Crystal, Case, Functional, Remark, log₁₀ of the cobalt self-diffusion coefficient (or its upper limit) from molecular dynamics with a universal machine-learning potential at 1200 K with 2% of Co sites vacant [cm²/s]
Heusler Co2MnSi, "element: Co, temperature: 1200, vacancies: 2", "PET-OMat, by classical dynamics", an upper limit, -8.43